Relaxed structures from a DFT study of an O vacancy near the interface of nitrided SiO2 on the polar faces of 4H-SiC

They can include metastable forms and reference structures, such as a clean host or a free molecule. Learned potentials proposed many of the starting structures, and made any amorphous part.

A reaction's end (C83H4N13O61Si122, charge +1), relaxed in HSE06:
283
Lattice="11.0972 0 0 -0.4268 11.089 0 -0.4669 -0.38 26.8402" pbc="T T T"
C 7.99 0.698 0.555
C 2.032 2.057 0.734
C 3.288 7.291 0.713
C 0.204 7.942 0.709
C 10.129 2.938 0.824
C 6.336 6.515 0.775
C 1.213 5.055 0.891
N 8.374 8.781 0.921
N 5.406 9.561 0.901
N 10.545 10.965 0.927
N 5.007 1.371 0.957
N 7.095 3.603 1.003
N 4.194 4.279 1.005
N 9.246 5.819 1.043
N 2.45 10.243 0.971
Si 9.73 1.13 1.328
Si 5.026 7.85 1.314
Si 10.046 9.283 1.325
Si 7.104 10.002 1.279
Si 1.578 0.319 1.382
Si 6.683 1.896 1.374
Si 3.761 2.583 1.391
Si 0.766 3.327 1.449
Si 2.945 5.512 1.448
Si 8.045 7.072 1.432
Si 1.991 8.545 1.36
Si 4.139 10.752 1.392
Si 8.775 4.131 1.462
Si 5.842 4.773 1.462
Si -0.162 6.244 1.495
C 9.683 1.125 3.235
C 4.992 7.766 3.227
C 10.125 9.231 3.236
C 7.129 10.022 3.209
C 1.578 0.371 3.273
C 6.712 1.847 3.266
C 3.713 2.583 3.285
C 0.746 3.325 3.317
C 8.831 4.079 3.328
C 5.856 4.821 3.328
C 2.882 5.557 3.318
C -0.121 6.279 3.345
C 7.977 7.049 3.306
C 1.991 8.489 3.256
C 4.141 10.725 3.278
Si 6.277 0.131 3.898
Si 3.286 0.861 3.911
Si 0.299 1.595 3.902
Si 8.407 2.343 3.909
Si 5.428 3.08 3.917
Si 2.454 3.821 3.931
Si 10.548 4.551 3.943
Si 7.557 5.32 3.943
Si 4.583 6.054 3.925
Si 1.59 6.778 3.928
Si 9.689 7.53 3.926
Si 6.698 8.29 3.881
Si 3.709 8.997 3.885
Si 0.722 9.731 3.893
Si 8.838 10.479 3.864
C 6.276 0.125 5.801
C 3.29 0.861 5.807
C 0.3 1.594 5.797
C 8.412 2.337 5.804
C 5.433 3.08 5.808
C 2.447 3.822 5.817
C 10.549 4.555 5.823
C 7.558 5.312 5.824
C 4.58 6.051 5.814
C 1.587 6.778 5.819
C 9.688 7.525 5.814
C 6.695 8.27 5.791
C 3.71 8.991 5.793
C 0.727 9.724 5.792
C 8.836 10.468 5.773
Si 1.581 0.357 6.41
Si 9.69 1.096 6.405
Si 6.707 1.846 6.428
Si 3.728 2.587 6.421
Si 0.736 3.321 6.421
Si 8.833 4.07 6.418
Si 5.852 4.81 6.432
Si 2.875 5.55 6.426
Si -0.129 6.29 6.423
Si 7.979 7.037 6.431
Si 4.994 7.772 6.428
Si 2.007 8.5 6.433
Si 10.117 9.246 6.422
Si 7.129 9.986 6.418
Si 4.141 10.716 6.423
C 1.585 0.35 8.295
C 9.69 1.088 8.289
C 6.706 1.846 8.324
C 3.733 2.588 8.305
C 0.736 3.319 8.309
C 8.827 4.071 8.295
C 5.849 4.805 8.326
C 2.877 5.547 8.308
C -0.135 6.291 8.304
C 7.983 7.027 8.329
C 4.993 7.763 8.324
C 2.005 8.495 8.334
C 10.119 9.245 8.321
C 7.128 9.978 8.317
C 4.139 10.711 8.325
Si -0.116 -0.121 8.943
Si 7.988 0.611 8.94
Si 4.996 1.35 8.944
Si 2.036 2.063 8.896
Si 10.091 2.821 8.876
Si 7.133 3.576 8.943
Si 1.163 5.079 8.896
Si 9.267 5.783 8.946
Si 6.273 6.532 8.948
Si 8.413 8.755 8.947
Si 4.144 4.312 8.951
Si 3.288 7.264 8.96
Si 0.291 8.004 8.957
Si 5.42 9.48 8.953
Si 2.429 10.219 8.96
C 10.083 2.815 10.731
C 7.991 0.612 10.844
C 4.99 1.348 10.847
C 2.047 2.051 10.766
C 7.139 3.577 10.845
C 1.164 5.087 10.761
C 6.276 6.53 10.849
C 8.416 8.757 10.846
C -0.108 -0.115 10.854
C 4.148 4.313 10.867
C 9.269 5.77 10.859
C 3.28 7.252 10.871
C 0.278 7.994 10.869
C 5.414 9.468 10.86
C 2.422 10.209 10.876
Si 0.729 3.316 11.152
Si 9.71 1.126 11.445
Si 6.704 1.851 11.433
Si 7.992 7.025 11.443
Si 1.592 0.375 11.507
Si 3.706 2.588 11.459
Si 8.863 4.028 11.466
Si 5.868 4.809 11.468
Si 2.84 5.524 11.487
Si -0.122 6.253 11.495
Si 4.985 7.734 11.493
Si 1.982 8.473 11.488
Si 10.121 9.259 11.476
Si 7.123 9.977 11.458
Si 4.136 10.707 11.463
C 0.727 3.306 12.88
C 9.737 1.139 13.347
C 6.671 1.851 13.308
C 8.001 7.032 13.313
C 3.688 2.607 13.401
C 8.894 3.995 13.42
C 5.908 4.816 13.398
C 2.818 5.483 13.429
C 4.968 7.702 13.421
C 1.964 8.459 13.376
C 10.12 9.284 13.388
C 7.116 9.986 13.352
C 4.128 10.69 13.365
C 1.598 0.399 13.508
C -0.133 6.222 13.451
Si 6.246 0.125 13.931
Si 0.364 1.816 13.902
Si 5.426 3.107 13.906
Si 2.196 3.727 13.892
Si -0.378 4.356 13.916
Si 7.674 5.311 13.936
Si 3.675 8.956 13.931
Si 8.823 10.523 13.941
Si 3.337 0.874 14.008
Si 8.393 2.265 14.014
Si 4.54 5.947 14.032
Si 9.683 7.558 13.958
Si 6.701 8.239 13.978
Si 1.558 6.71 14.088
Si 0.722 9.719 14.072
C 0.735 3.277 15.198
H 6.708 8.237 15.459
O 3.667 1.034 15.64
O 7.938 5.418 15.566
O 3.48 8.93 15.555
O 8.595 10.768 15.578
N 6.328 0.405 15.679
O 4.519 5.637 15.683
N 9.503 7.759 15.669
N 5.568 3.114 15.809
N 0.737 9.405 15.814
H 6.59 3.125 15.938
N 1.629 6.77 15.866
Si 7.985 0.871 16.037
Si 5.086 1.373 16.33
H 0.731 3.25 16.286
Si 2.125 8.412 16.287
Si 8.993 6.307 16.435
O 10.358 5.428 16.705
Si -0.619 8.76 16.697
Si 4.99 4.583 16.799
Si 0.609 6.245 17.191
O 7.942 1.125 17.625
O 0.025 7.671 17.721
O 3.9 3.899 17.782
O 6.099 5.224 17.764
O 8.232 6.761 17.751
O 2.589 8.39 17.808
O 9.779 9.688 17.815
O 4.935 1.526 17.923
Si 6.884 6.425 18.549
O 1.156 5.662 18.623
O 5.968 7.751 18.622
O 0.268 0.688 18.77
Si 3.981 2.579 18.753
O 2.506 1.977 18.88
Si 7.617 0.512 19.108
O 6.044 10.436 19.105
Si 9.995 10.518 19.179
Si 2.47 8.872 19.329
O 2.029 10.423 19.299
Si 1.703 0.747 19.514
O 8.968 -0.143 19.64
Si 5.556 8.96 19.631
O 3.971 8.881 19.914
O 7.369 1.801 20.04
O 7.43 5.916 19.965
Si 0.684 6.402 20.039
O 10.142 6.252 20.12
O 1.448 7.859 20.085
O 4.569 2.817 20.215
O -0.433 9.897 20.552
Si 8.808 5.545 20.746
O 8.897 3.914 20.757
O 6.264 8.608 21.022
O 1.438 0.901 21.11
Si 7.885 2.749 21.265
O 1.18 5.692 21.407
Si 5.11 2.65 21.738
O 6.521 3.439 21.822
Si 0.2 10.754 21.81
O 7.703 10.441 22.105
O 5.455 1.121 22.157
O 8.594 6.058 22.247
O 8.595 1.882 22.432
Si 6.667 9.26 22.426
O 10.552 0.201 22.753
O 3.983 3.152 22.754
O 1.239 9.971 22.774
Si 8.981 0.401 22.971
Si 1.287 5.795 23.016
O 5.394 9.861 23.208
O 7.356 8.149 23.319
Si 5.306 0.261 23.524
O 1.829 4.378 23.535
Si 7.739 6.607 23.483
O 2.345 6.923 23.465
O 6.402 5.723 23.694
O 3.742 0.21 23.836
O -0.094 6.132 23.767
Si 3.183 3.686 24.044
Si 2.033 10.383 24.137
O 8.613 0.058 24.525
O 4.585 7.343 24.696
O 6.14 0.884 24.785
O 4.192 4.71 24.779
Si 5.291 5.889 24.845
O 8.641 6.589 24.804
Si 2.988 7.543 24.802
O 2.544 9.073 24.903
O 1.526 0.166 25.114
O 2.655 2.558 25.076
Si 10.115 6.07 25.118
O -0.041 2.198 25.24
O 8.279 2.378 25.369
Si 7.604 0.879 25.513
O 9.953 4.492 25.491
Si 1.434 1.675 25.694
Si 9.736 2.93 25.849
O 2.542 6.741 26.147
O 6.102 5.884 26.234
O -0.3 7.145 26.157
H 0.781 4.683 26.642
